With r²SCAN with HSE06 band edges, we obtain for substitutional N on the O site (N_O) in ceria (CeO₂) an emission FWHM at 300 K for electron capture in charge state 0 of 0.45 eV.
With r²SCAN with HSE06 band edges, we obtain for a S antisite on the Si site (S_Si) in tetragonal SiS₂ an emission linewidth at 300 K for hole capture by the -1 charge state of 0.52 eV.
Calculations on substitutional S on the N site (S_N) in γ-Ge₃N₄ with r²SCAN with HSE06 band edges (remark: further charges may be stable) yield an emission linewidth at 300 K for hole capture by the -1 charge state of 0.56 eV.
Calculations on P on Ga's site in zinc-blende GaP (space group F-43m) with r²SCAN with HSE06 band edges yield an emission linewidth at 300 K for hole capture by the 0 charge state of 0.29 eV.